With r2SCAN, we obtain for a (110)-oriented surface of orthorhombic RaVS3 [Cmc21] an ionization potential (IP) of 3.8 eV.